Calculated properties

An O atom (bonded to 1 N at 1.54 Å and 2 Al at 1.79 to 1.80 Å; bonded to the added N; 4.3 Å into the amorphous Al2O3 from the interface) at an O vacancy with added N (charge +1; 5.2 Å into the amorphous Al2O3 from the interface) in a stack of bilayer of a-Al<sub>2</sub>O<sub>3</sub> on top of a-In<sub>3</sub>GaZn<sub>2</sub>O<sub>8</sub> was studied in r2SCAN ΔSCF on HSE06 geometries (remark: atoms' shifts narrowly missed their lab check; one small model of the interface; includes a wider rearrangement of the stack), where its O 1s CLS vs. mean BE inside defect-free a-Al<sub>2</sub>O<sub>3</sub> equals 1.29 eV.
Within DFT (r2SCAN), an unsupported nanowire of diameter 0.47 nm with its axis along [110], made of tetragonal Al<sub>3</sub>Ti in I4/mmm, no. 139 (D022 structure, 6 atoms per repeat, as Al4Ti2) (remark: this method missed its lab check on elements' work functions; partly reconstructed from the ideal cut; magnetic here, unlike the bulk, perhaps spuriously; counted from a Fermi level inside its gap) is found to have a work function of 4.13 eV.
Within ωB97M-V//ωB97X-D3(BJ), the gas-phase formation of MoH<sub>4</sub>Cl and SiH<sub>3</sub>Cl from MoH<sub>3</sub>Cl<sub>2</sub> and SiH<sub>4</sub> via ligand exchange (remark: not checked against measurements) is found to have a ΔH<sub>rxn</sub> at 298 K of 64.6 kJ/mol, a reaction Gibbs energy Δ<sub>r</sub>G at 100 °C and 1 bar of 59.1 kJ/mol, a reaction Gibbs energy Δ<sub>r</sub>G at 200 °C and 1 bar of 57.3 kJ/mol, a reaction Gibbs energy Δ<sub>r</sub>G at 300 °C and 1 bar of 55.5 kJ/mol and a reaction Gibbs energy Δ<sub>r</sub>G at 400 °C and 1 bar of 53.6 kJ/mol.
Within DFT (r2SCAN), He<sub>i</sub> diffusion in cubic Mo<sub>3</sub>Al in Pm-3n, no. 223 (at the highest saddle for diffusion in three dimensions, He next to 3 Mo and 1 Al) is found to have a Bader charge on He of -0.21 e and a V<sub>Bader</sub>(He) of 3.7 Å³.
Within binary-encounter-Bethe (BEB) theory on G0W0 levels//ωB97X-D3(BJ), gaseous SiMeI (name: iodo(methyl)silicon) (remark: this method missed its lab check) is found to have a maximum total EI cross section of 12.8 Å².
A substitutional Hf impurity at the Y site next to a substitutional Al impurity at the Y site in C-type Y<sub>2</sub>O<sub>3</sub> (charge 0, C1 symmetry, local vibrational mode: the 2nd highest of 2 found about its light atoms, mainly a stretch of O-Al) was studied in RPBE at r2SCAN's lattice (remark: its lab check passed, but had no case like this), where its harmonic wavenumber ν̃ equals 648 1/cm.
The band of the Si-O stretch of O bonded to Hf and Si (mixed with the Hf-O stretch of O bonded to Hf and Si; one mode per cell) at the reacting site before the step O-HfI3* + H2O → O-HfI2(OH)* + HI (earlier: HfI4 binds at O-H and loses I as HI) on alpha-cristobalite SiO<sub>2</sub> (101) surface carrying 4.9 × 10¹⁴ single silanols/cm² (1.6 nm² cell) was studied in r2SCAN+rVV10 (remark: not checked against measurements), where its surface-normal component of the infrared intensity per cell equals 400 km/mol.
Within BEEF-vdW on rev-vdW-DF2 geometries, an ordered monolayer of the amine C18H39N (R-NH2 → RNH2*, R = octadecyl) on uncoated beta-Mo<sub>2</sub>N(001) (5.54 molecules per nm², 1 per cell) (remark: not checked against measurements; r2SCAN+rVV10's magnetism here may be an artefact) is found to have a surface work function prior to functionalisation of 4.06 eV.
The etch step (*Ge)GeCl3 + Cl(g) → *Ge• + GeCl4(g) (Cl• breaking the last Ge-Ge back bond; once the site has reacted with 2 HCl) on Ge(111), with one H on each top Ge atom (1.25 nm² cell) was studied in HSE06-D3(BJ)//r2SCAN+rVV10 (remark: this method missed its lab check on barriers; a barrierless path may exist; its electronic state is in doubt; semilocal DFT tends to lower or remove radicals' barriers; without the halogen atom's spin-orbit coupling), where its ΔE<sub>TS</sub> (relative to the separated reactants) equals 0.17 eV.
Within DFT (r2SCAN), vacancy-mediated In diffusion in cubic ZrC in Fm-3m, no. 225 (on C's site, paired with a vacancy of C) is found to have an In magnetic moment in the lowest-energy configuration of 0 μB, a defect relaxation volume in the ground state of 19.8 Å³, a shortest In-Zr distance in the lowest-energy state of 2.60 Å and a shortest In-C distance in the lowest-energy state of 3.29 Å.
a shorted capacitor of polar (Pca21) HfO2 (001) between C-ended TaC(111) electrodes (8 cation planes thick, rock-salt TaC strained to fit the film, single domain, polarization counted from cubic fluorite) was studied in LDA on r2SCAN+rVV10 geometries (remark: not checked against measurements; an electrode reconstructed; an interface reacted), where its out-of-plane electric field E<sub>z</sub> inside the film (negative if antiparallel to P) equals 4.7 MV/cm.
Within DFT (r2SCAN), an O atom (bonded to 3 In and 1 Zn; 2.99 Å from the defect) at an O vacancy holding one H (charge +1; as H on metal; the missing O was bonded to 2 In and 1 Ga; nearest metals Ga at 1.8 Å, In at 2.1 Å, In at 2.6 Å, In at 3.2 Å and In at 3.7 Å) in amorphous multicomponent oxide with In, Ga and Zn cations in a mole ratio of 3:1:1 (remark: such values missed their lab check; a learned potential made the glass) is found to have an electric quadrupole coupling constant C_Q of the O-17 nucleus of 2.31 MHz and a η (EFG) of 0.27.
Within r2SCAN on r2SCAN+rVV10 geometries, an S atom (bonded to C, and to Hf of the surface) of intact adsorbed COS on monoclinic HfO<sub>2</sub>(-111) hydroxylated to 2.3 bridged and 2.3 terminal OH groups/nm² (coverage 0.76 per nm²) (remark: at best metastable, as a reacted form is lower) is found to have a net Bader charge of the sulfur atom in the ground state of -0.04 e, a net Bader charge of the core-ionized sulfur atom, core-hole charge included of -0.01 e and a Bader electrons gained by the adsorbate upon core-hole creation (overestimates the charge transfer) of 0.33.
Within optB88-vdW//rev-vdW-DF2, adsorbed AlHF<sub>2</sub> on Al/Ru-terminated RuAl(110) (remark: the same calculation in rev-vdW-DF2 missed its lab check on binding energies) is found to have a ΔG<sub>ads</sub> (harmonic approximation, 200 °C, 10 Pa) of -1.37 eV, a ΔG<sub>ads</sub> (harmonic approximation, 300 °C, 10 Pa) of -1.11 eV and a ΔG<sub>ads</sub> (harmonic approximation, 400 °C, 10 Pa) of -0.86 eV.
a shorted Hf<sub>0.5</sub>Zr<sub>0.5</sub>O<sub>2</sub>-based FeCAP (Pca21 phase, (001) orientation) with CoSi<sub>2</sub>(001) electrodes terminated by silicon (8 cation planes thick, ordered alloy, fluorite-type CoSi2 strained to fit the film, abrupt single-domain model, polarization counted from cubic fluorite, with 1/2 F added for each outermost cation at its top interface) was studied in PBEsol on r2SCAN+rVV10 geometries (remark: not checked against measurements; the electrode is strained by up to 5.1%; an electrode reconstructed; such voltages were far off in lab checks, mostly with the wrong sign), where its built-in potential V<sub>bi</sub> (n-type Schottky barrier at the top electrode minus that at the bottom, at D = 0) equals -0.02 V.
Within r2SCAN ΔSCF on r2SCAN+rVV10 geometries, a surface Al atom (bonded to 3 O, and to Cl of the adsorbate; 0.2 Å below the adsorbate-free surface's top heavy atom) beside intact adsorbed AlCl3 on bare amorphous Al2O3 (coverage 0.90 per nm²) (remark: its lab check passed, but had no case like this; one small patch, and a learned potential made the glass; partly dissociated, with a bond stretched by over 18%; its calibration, in a metal, may not carry over; a bond of the surface opens) is found to have a binding energy E<sub>b</sub> of the aluminum 2p3/2 level with respect to the vacuum level of the surface without adsorbates (calibrated to one measured line) of 80.47 eV.
Te substituting for As at an undissociated screw dislocation in cubic GaAs in F-43m, no. 216 (Burgers vector 1/2⟨110⟩, line along ⟨110⟩, core structure: glide set, reconstructed with a double period, one defect per 16.0 Å of line) was studied in DFT (r2SCAN), where its d<sub>min</sub>(Te–X) in bulk, X = any neighboring atom, charge state +1 equals 2.68 Å and its Löwdin atomic charge on Te in the bulk (q = +1) equals 0.30 e.
Within harmonic transition-state theory on RPBE//rev-vdW-DF2, Cl loss from adsorbed AlCl3 to give AlCl2* and Cl* on the Al/Ni termination of NiAl(110) after preadsorption of 3.2 CH2CHCH2/nm² (slab cell with a surface area of 0.94 nm²) (remark: the surface itself rearranges; may be too fast, as any rise to the separated fragments isn't counted) is found to have a base-10 logarithm of the forward reaction rate constant in s⁻¹ at 200 °C of 7.3, a base-10 logarithm of the forward reaction rate constant in s⁻¹ at 300 °C of 8.2 and a base-10 logarithm of the forward reaction rate constant in s⁻¹ at 400 °C of 8.9.
the Ga_As defect near the HfO<sub>2</sub>-on-GaAs(110) interface (5.2 Å into the GaAs from interface 1, the upper (110) face of GaAs against HfO2, at a site bonded to 4 Ga) was studied in hybrid DFT (HSE06) (remark: one site in one model; this method missed its lab check), where its U_eff (q = 0) equals 0.42 eV and its U_eff (q = -1) equals 0.17 eV.
The reaction CH3* → CH2* + H* (decomposition of an adsorbed fragment; the group's H moves to a surface Si atom that is bonded to its site, and its C atom bonds to a surface Si atom that is bonded to its site) at neighbouring atoms of two dimers in one row (Si-CH3 and Si-H) on otherwise clean Si(001)-2×1 (2.36 nm² cell) was studied in HSE06-D3(BJ)//r2SCAN+rVV10 (remark: not checked against measurements), where its reaction energy (to the product, at the best site found) equals 0.09 eV.
Zr interstitial in a-Ru<sub>37</sub>Ta<sub>37</sub>N<sub>26</sub> (relaxed from the largest voids, mean over sites) was studied in PBEsol on r2SCAN geometries (remark: not checked against measurements; a learned potential made the glass), where its solution energy relative to bulk Zr equals -0.90 eV.
Pd on Si's site in beta-Si3N4 in P63/m (charge -3, spin 1/2, about C1 symmetry, nucleus: N with 2 Si at 1.65 Å and 1 Pd at 2.13 Å, 2.13 Å from the atom with the most spin) was studied in r2SCAN on HSE06 geometries (remark: in a test radical the isotropic part was over 25% off the all-electron value), where its isotropic part of the nitrogen-14 hyperfine tensor equals 53.4 MHz and its ¹⁴N anisotropic hyperfine constant b (A∥ = a + 2b) equals 7.95 MHz.
a regular Si-O bond near the interface of SiO2 on 4H-SiC(11-20) (0.2 Å into the 4H-SiC from interface 1, total charge 0, reaction: Si-O + H2O → Si-OH + H-O) was studied in r2SCAN+rVV10 + transition-state theory with a kT/h prefactor (remark: one path at one site in one model; may include a change elsewhere in the stack; the products have a lower arrangement; not checked against measurements), where its log10(k<sub>rev</sub>/s⁻¹) with zero-point energy correction at 125 °C equals -5.3 and its log10(k<sub>rev</sub>/s⁻¹) with zero-point energy correction at 400 °C equals 2.4.
Within BEEF-vdW on rev-vdW-DF2 geometries, an ordered monolayer of the phosphonic acid C18H39O3P (R-PO(OH)2 → RPO3H* + H*, R = octadecyl, H* on a surface anion) on bare GaN(10-10) (4.06 molecules per nm², 2 per cell) (remark: not checked against measurements; protons moved, so the layer isn't quite the equation's product) is found to have an average reaction energy per adsorbate (uncoated surface and gas as reference, negative = favourable) of -4.94 eV.
A substitutional Cr impurity at the Al site in zinc blende AlAs (charge -1, 4 unpaired electrons, no free-carrier scattering, 1e20 defects/cm³) was studied in HSE06 (partly with r2SCAN force constants) + T-matrix and Boltzmann transport (remark: the same calculation in r2SCAN missed its lab check on dopants that give free carriers; the defect's scattering is probably a little low; leaves out scattering by the defect's spin or reorientation; from a small supercell, whose images affect the defect strongly; the force constants are rough), where its lattice thermal conductivity at 300 K with defect scattering from force-constant changes only equals 23.6 W/(m·K).
Within RPBE on r2SCAN geometries, vacancy-mediated Na diffusion in hexagonal MoC in P-6m2, no. 187 (on Mo's site, paired with a vacancy of Mo, rich limits set by the pure elements or spontaneous vacancies, ignoring other compounds) (remark: the same calculation in r2SCAN missed its lab check; diffusion in real samples may be far faster) is found to have an activation energy for diffusion including vacancy formation in the molybdenum-rich limit of 7.90 eV and an activation energy for diffusion including vacancy formation in the carbon-rich limit of 7.53 eV.
An O atom (bonded to 3 In and 1 Zn; 2.94 Å from the defect) at interstitial H (charge +1; as a hydroxyl; nearest metals In at 2.6 Å, In at 2.8 Å, In at 2.9 Å, In at 2.9 Å and In at 3.1 Å) in amorphous InZnO_x (In/Zn = 5/1) was studied in DFT (r2SCAN) (remark: such values missed their lab check; a learned potential made the glass), where its electric quadrupole coupling constant C_Q of the O-17 nucleus equals 2.95 MHz and its η (EFG) equals 0.78.
Within hybrid DFT (HSE06), a substitutional As impurity at the Al site in cubic ordered Ga<sub>0.25</sub>Al<sub>0.75</sub>P in P-43m, no. 215 (an ordered alloy) is found to have a highest stable charge state of 2 e and a lower end of the stable charge-state range of 0.00 e.
A substitutional K impurity at the Ce site in ceria (CeO<sub>2</sub>) (in the growth that favours it most, with chemical potentials relative to the elements of -1.8 eV for K and -8.97 eV for Ce) was studied in r2SCAN with HSE06 band edges (remark: not converged with the cell's size; not checked against measurements), where its formation energy (charge -2, Fermi level at VBM) equals 7.64 eV.
Within LC-ωPBE-D3(BJ)/SMD//B3LYP-D4, the aqueous cleavage of the Si-Si bond of SiH2(SiH3)-SiH3 (a cluster model of silicon) by OH⁻ (6 further explicit waters, etchant at 1 mol/L, associative path) (remark: this method missed its lab check) is found to have a Gibbs free energy of association of the separated reactants into the reactant complex at 25 °C of 29.8 kJ/mol, a G(TS1) − G(separated reactants) for Si–O formation at 25 °C of 52.9 kJ/mol, a relative Gibbs energy of intermediate 1 (adduct, 25 °C, separated reactants = 0) of 43.3 kJ/mol, a Gibbs free energy of TS2 (Si–Si bond cleavage) relative to the separated reactants at 25 °C of 73.2 kJ/mol, a Gibbs free energy change at 25 °C from the separated reactants to the second intermediate, with the bond broken and a new group bonded to the central atom of 56.8 kJ/mol and a free energy of the H-transfer transition state TS3 relative to the isolated reactants at 25 °C of 53.6 kJ/mol.
Within r2SCAN-D4//ωB97X-D3(BJ), the complex of MoO(C<sub>2</sub>H<sub>5</sub>)F<sub>3</sub> with Al(C<sub>2</sub>H<sub>5</sub>)<sub>2</sub>F formed when MoOF<sub>4</sub> and Al(C<sub>2</sub>H<sub>5</sub>)<sub>3</sub> exchange ligands in the gas phase (singlet) (remark: not checked against measurements) is found to have an enthalpy relative to the separated reactants at 298 K of -200.9 kJ/mol.
Within r2SCAN with a full core hole, an O atom (neighbours Ga at 1.87 Å (which has 4 O), Zn at 2.02 Å (5 O), Zn at 2.04 Å (4 O)) in amorphous multicomponent oxide with In, Ga and Zn cations in a mole ratio of 1:3:2 (defect-free, quenched sample 7, 1 eV broadening, energy scale calibrated to ZnO's measured peak) (remark: not checked against measurements; a learned potential made the glass) is found to have an oxygen K-edge photoabsorption cross section at peak 1 of 6 of 1.34 Mb, an absolute height of the 2nd of 6 peaks in the oxygen K-edge absorption spectrum of 0.74 Mb, a σ<sub>peak</sub> (O K-edge XAS, peak 3 of 6) of 0.61 Mb, a cross section at the 4th of 6 maxima in the O K-edge XANES of 0.56 Mb, a cross section at the 5th of 6 maxima in the O K-edge XANES of 0.46 Mb and a cross section at the 6th of 6 maxima in the O K-edge XANES of 0.46 Mb.